First-principles data

formula & space group & case & functional & remark & max. atomic spin moment ms [Bohr magnetons] \\
\hline
SrCaCu2F8 & I-4 & - & r²SCAN & - & 0.783 \\
beta-bismuth ferrite & Pnma & (100) facet, 5.5 Å thick film & r2SCAN+rVV10 & not the ground state; doubtful: the result may have an error that comes from the set-up or the analysis & 3.859 \\
TaCo2 & Fd-3m & - & HSE & - & 1.534 \\
Ce2Pt5RhB2 & I4/mmm & - & GGA-PBEsol & - & 0.550 \\
copper molybdate-III & - & - & v2-sregTM & not the ground state & 0.647 \\
TiVO4 & P2_1/m & (010) facet, 5.5 Å thick film & HISS & - & 0.827 \\
Ga2MnWO8 & Cmmm & - & r2SCAN+rVV10 & - & 2.601 \\
Sc2FeS4 & I41/amd & neutral Sc vacancy, 28-atom cell & HSEsol & doubtful: the run may have ended in a false, metastable or unconverged electronic or spin state & 3.834 \\
CsK2Cr3Te6 & C2/m & - & HSE & - & 3.425 \\
CaMnF6 & C2/m & (100) facet, 3.9 Å thick film & HSEsol & doubtful: the result may have an error that comes from the set-up or the analysis & 2.592 \\
Rb2K2RhO4 & C2/m & - & GGA-PBEsol & - & 1.367 \\
FrRuF6 & R-3m & (11-20) surface, 12.2 Å film & HISS & - & 1.977 \\